Computed values

Crystal	Symmetry	System	Method	Remark	¹⁷⁷Hf Fermi contact hyperfine interaction [MHz]	¹⁷⁷Hf anisotropic hyperfine parameter b (A∥ = a + 2b) [MHz]
polar orthorhombic HfO2	Pca21, #29	N_O–V_O complex, charge 0, spin 1/2, on the O site with 3 Hf at a mean 2.10 Å and the O site with 4 Hf at a mean 2.18 Å, about C1 symmetry, nucleus: Hf with 5 O at 2.08 to 2.19 Å and 1 N at 2.12 Å, 3.92 Å from the atom with the most spin	PBEsol on HSE06 geometries	hardly checked against measurements for such a metal; the electron may be partly the host's own; the orbital term is left out, and may be large; the isotropic part lacks core polarization	68.4	7.08